Calculated properties

| crystal | symmetry | system | method | volume [Å³ per atom] |
|---|---|---|---|---|
| SrPtCuGa₂ | P4/nmm | biaxial ε∥ = +1%, (001) plane | DFT (r2SCAN) | 19 |